Compound & Symmetry & Case & Method & Remark & Result \\
\hline
Mg$_{8}$AuGa$_{2}$ & C2/m, No. 12 & - & r2SCAN & - & field gradient Vzz (Au) -8.63 ×10²¹ V/m²; field gradient's asymmetry (Au) 0.03; quadrupole coupling size (Au) 114 MHz; highest NQR line (Au) 57.1 MHz \\
MgPdPtCu & Pmmm, No. 47 & - & r2SCAN & - & field gradient Vzz (Pt) -13.4 ×10²¹ V/m²; field gradient's asymmetry (Pt) 0.75 \\
Zr2CoPt3Si4 & P-4m2 & - & r2SCAN + SOC & - & magnetic anisotropy constant -0.58 MJ/m³; magnetic anisotropy energy -0.56 meV per magnetic atom \\
tin(II) oxide carbodiimide (Sn$_{2}$O(CN$_{2}$)) & Pccn, No. 56 & - & HSE06 + SOC & - & undoped conductivity over relaxation time (a, 900 K) 2.3e-05 ×10¹⁸ per Ω m s; undoped conductivity over relaxation time (b, 900 K) 3e-05 ×10¹⁸ per Ω m s; undoped conductivity over relaxation time (c, 900 K) 1.2e-05 ×10¹⁸ per Ω m s \\
BiOI (001) grown on HfSiO$_{4}$ (110) & - & - & r2SCAN+rVV10 with HSE06 band edges & this method missed its lab check & conduction offset (film less substrate) -2.76 eV \\
Y$_{2}$CoIrAl & Imm2, No. 44 & - & r2SCAN + SOC & - & magnetic anisotropy constant 0.16 MJ/m³; magnetic anisotropy energy 0.095 meV per magnetic atom \\
InSb (100) grown on monoclinic ZrO$_{2}$ (11$\bar{1}$) & - & - & r2SCAN+rVV10 with HSE06 band edges & - & valence offset (film less substrate) 3.99 eV; conduction offset (film less substrate) -1.15 eV \\
Ca$_{2}$IrCuAl$_{4}$ & Amm2, No. 38 & - & r2SCAN & - & field gradient Vzz (Ir) 16.7 ×10²¹ V/m²; field gradient's asymmetry (Ir) 0.22; quadrupole coupling size (Ir) 330 MHz; highest NQR line (Ir) 166 MHz; field gradient's asymmetry (Cu) 0.04 \\
lithium niobite (LiNbO$_{2}$) & - & V$_{\mathrm{O}}$ center & r2SCAN with HSE06 band edges & - & transition level below conduction band (0/-1) 0.62 eV; transition level below conduction band (-1/-2) 0.13 eV \\
Cr$_{2}$CAs & P6$_{3}$/mmc, No. 194 & - & r2SCAN + SOC & - & orbital moments (spins along c, Cr) -0.019 μB; orbital moments (spins along c, As) 0.007 μB; orbital moments (spins along a, Cr) -0.008 μB \\
YIr$_{2}$Ga$_{2}$ & I4/mmm, No. 139 & - & r2SCAN & - & field gradient Vzz (Ir) 13.6 ×10²¹ V/m²; field gradient's asymmetry (Ir) 0.00; quadrupole coupling size (Ir) 269 MHz; highest NQR line (Ir) 134 MHz \\
Na$_{2}$YOsO$_{6}$ & P2$_{1}$/c, No. 14 & 189Os Mössbauer spectroscopy & r2SCAN & - & quadrupole coupling (Os) -2.87 mm/s; field gradient Vzz (Os) -4.03 ×10²¹ V/m²; field gradient's asymmetry (Os) 0.49 \\
α-quartz germanium(IV) oxide & - & P$_{\mathrm{Ge}}$-Al$_{\mathrm{Ge}}$ & r2SCAN & - & transition level above valence band (+1/0) 0.23 eV \\
Ca$_{3}$Cu$_{2}$Zn$_{2}$As$_{4}$ & P$\bar{3}$m1, No. 164 & La$_{\mathrm{Ca}}$ center, site 1a at 0 0 0 & HSE06 & further charges may be stable & transition level above valence band (+1/0) 0.39 eV; transition level below conduction band (+1/0) 0.28 eV \\
SrP$_{8}$N$_{14}$ & Cmcm, No. 63 & free carriers (electrons) & r2SCAN + SOC & - & Seebeck coefficient at 600 K (doping 1e+18 per cm³) -589 μV/K; Seebeck coefficient at 600 K (doping 1e+19 per cm³) -391 μV/K; Seebeck coefficient at 600 K (doping 1e+20 per cm³) -200 μV/K; Seebeck coefficient at 600 K (doping 1e+21 per cm³) -62 μV/K \\
Pd$_{2}$Si (10$\bar{1}$0)/SrSiO$_{3}$ (10$\bar{1}$) stack & - & - & r2SCAN+rVV10 & this method failed a lab check: work of separation & work of separation 0.97 J/m² \\
Cu$_{3}$ZnF$_{8}$ & P1, No. 1 & - & r2SCAN & - & hole mass (at 3° from b) 6.0 m_e; hole mass (at 8° from the normal to the bc plane) 43 m_e \\
Cu2AuPSe4 & I-42m & 197Au Mössbauer spectrum & r2SCAN & - & quadrupole splitting (Au) 1.66 mm/s; field gradient Vzz (Au) 15.6 ×10²¹ V/m²; field gradient's asymmetry (Au) 0.00 \\
RbAuGeSe$_{3}$ & C2/m, No. 12 & - & r2SCAN+rVV10 & - & quadrupole coupling size (Au) 674 MHz; highest NQR line (Au) 337 MHz \\
CdIn$_{4}$Sb$_{4}$Se & R3m, No. 160 & - & r2SCAN+rVV10 & - & widest phonon gap 10 cm-1 \\
tetragonal double perovskite Sr$_{2}$GaSbO$_{6}$ & - & Mg$_{\mathrm{Ga}}$ center, in the growth that favours it most & r2SCAN with HSE06 band edges & - & formation energy with Fermi level in mid gap 0.11 eV \\
LaAu$_{2}$ & P6/mmm, No. 191 & - & r2SCAN & - & field gradient Vzz (La) 2.97 ×10²¹ V/m²; quadrupole coupling size (La) 14.8 MHz; highest NQR line (La) 3.17 MHz; field gradient Vzz (Au) 35.6 ×10²¹ V/m²; field gradient's asymmetry (Au) 0.00 \\
GeIrO4 & Cmmm & 193Ir Mössbauer spectrum & r2SCAN & - & quadrupole splitting (Ir) -3.13 mm/s; field gradient Vzz (Ir) -20.0 ×10²¹ V/m²; field gradient's asymmetry (Ir) 0.32 \\
C$_{11}$H$_{8}$AuCl$_{2}$N & Cc, No. 9 & - & r2SCAN+rVV10 & - & field gradient's asymmetry (N) 0.33; field gradient Vzz (Au) 21.1 ×10²¹ V/m²; field gradient's asymmetry (Au) 0.44 \\